First-principles data

the reaction Mo(cyclo[CCHCHCHCH])(Cp)* → Mo(Cp)* + cyclo[CCHCHCHCH]* on Si-terminated Mo5Si3(110) was studied in rev-vdW-DF2 (remark: this method missed its lab check), where its activation barrier relative to the adsorbed reactant equals 0.86 eV.